Al4AsSb3 (I-42m) / SCAN / E_f: -0.29 eV atom⁻¹
tetragonal W₇Nb (P4̄m2) / PBEsol+SOC (remark: doubtful: it includes the strain energy of another functional's geometry) / E_f: 0.09 eV atom⁻¹
hexagonal ReSSe (P6̄m2) / optB88-vdW / E_f: -0.27 eV atom⁻¹
orthorhombic ZrSi₂C₂Sn (Imm2) / optB88-vdW (remark: doubtful: it includes the strain energy of another functional's geometry) / E_f: 0.14 eV atom⁻¹
tetragonal MnFeGa₂ (P4/mmm) / PBEsol / E_f: -0.13 eV atom⁻¹
tetragonal HfNbCN (P4/mmm) / PET-OMat-S (machine-learned potential) / E_f: -1.06 eV atom⁻¹
CdHgSnSe4 (I-4) / PBEsol / E_f: -0.35 eV atom⁻¹
rhombohedral Ni₃Au₃Sn₂ (R3̄m) / PBEsol / E_f: -0.08 eV atom⁻¹
PdPt3GeSi3 (Pm) / rev-vdW-DF2 (remark: doubtful: it includes the strain energy of another functional's geometry) / E_f: -0.58 eV atom⁻¹
orthorhombic CoMn (Pmmn) / PET-OMat-S (machine-learned potential) / E_f: 0.05 eV atom⁻¹
trigonal ordered CdSe₀.₅Te₀.₅ (P3m1) / PBEsol / E_f: -0.45 eV atom⁻¹
Ba3Zr2O7 (I4/mmm) / LDA (remark: doubtful: it includes the strain energy of another functional's geometry) / E_f: -3.57 eV atom⁻¹
rhombohedral In₃ScO₆ (R3̄), R3̄ ordered phase, 50% dissimilar pairs / PBE (remark: doubtful: it includes the strain energy of another functional's geometry) / E_f: -1.96 eV atom⁻¹
monoclinic InSc₃O₆ (Cm) / PBE / E_f: -2.98 eV atom⁻¹
orthorhombic ordered Si₀.₂₅Sn₀.₂₅Ge₀.₅O₂ (Cmmm) / SevenNet-0 (machine-learned potential) / E_f: -1.85 eV atom⁻¹
rhombohedral Co₂Ni₂Cu (R3m) / PBE (remark: doubtful: it includes the strain energy of another functional's geometry) / E_f: 0.09 eV atom⁻¹
monoclinic ordered PtS₀.₅Se₁.₅ (P2/m) / PBE+D3(BJ) / E_f: -0.39 eV atom⁻¹
WAg (R-3m) / PET-OMat-S (machine-learned potential) / E_f: 0.61 eV atom⁻¹
L12 Fe₃Ni / SCAN (remark: doubtful: it includes the strain energy of another functional's geometry) / E_f: 0.03 eV atom⁻¹
orthorhombic Nb₃V₂N₅ (Amm2) / PBEsol / E_f: -1.33 eV atom⁻¹
trigonal Sn₂Pb₃Si₃ (P3m1) / optB86b-vdW (remark: doubtful: it includes the strain energy of another functional's geometry) / E_f: 0.22 eV atom⁻¹
tetragonal Al₃Ge₂ (P4/mbm) / PET-OMat-S (machine-learned potential) / E_f: 0.17 eV atom⁻¹
orthorhombic Sn₂CGe (Pmm2) / PET-OMAD-S (machine-learned potential) / E_f: 0.58 eV atom⁻¹
tetragonal Ca₂VO₃F (P4/nmm) / PBE+U / E_f: -3.17 eV atom⁻¹
hexagonal niobium phosphide (NbP) (P6̄m2) / PET-OMat-S (machine-learned potential) / E_f: -0.99 eV atom⁻¹
tetragonal ordered K₀.₅Li₀.₅PbCl₃ (P4/mmm) / LDA / E_f: -1.35 eV atom⁻¹
rhombohedral Ga₅AlAs₆ (R3) / PET-MAD-S 1.6 (machine-learned potential) / E_f: -0.46 eV atom⁻¹
SrSnO3 (P63mc) / r²SCAN / E_f: -2.20 eV atom⁻¹
cubic AuAg (Pm3̄m) / PBEsol (remark: doubtful: it includes the strain energy of another functional's geometry) / E_f: 0.02 eV atom⁻¹ [expt.: Ag0.5Au0.5 (alloy, Fm-3m): formation enthalpy = -0.95 kcal/mol, or -0.0412 eV/atom (solid solution)]
monoclinic Lu₃Sb₃V₂O₁₄ (C2) / PBE+U / E_f: -2.73 eV atom⁻¹
tetragonal HoCoNiSb₂ (P4/nmm) / PBE / E_f: -0.47 eV atom⁻¹
Si4GeSn3 (Cm) / SevenNet-0 (machine-learned potential) (remark: doubtful: it relaxed to a cell whose proportions differ from the given one's by over 8%) / E_f: 0.12 eV atom⁻¹